Simulation summary

## TiMoSb (I4/mmm)
DFT-r2SCAN results
remark: the magnetic order is undecided
largest atomic moment: 0.32 μB
magnetisation: 0.00 T
size of the spin polarisation at Fermi level: 0.00 %
lead of parallel spins over the best other order: 0.0 meV per magnetic atom

## Cu2GaO4 (I41/amd), neutral O vacancy, O-rich
DFT-r2SCAN results
defect formation energy: 2.08 eV

## orthorhombic Ta$_{3}$Ga$_{2}$Si$_{4}$ (Fddd), (001) surface
DFT-r2SCAN results
work function: 4.01 eV

## trigonal In$_{2}$Se$_{2}$S (P3m1)
r2SCAN+rVV10 results
density: 5.45 g/cm³
cohesive energy: 3.42 eV/atom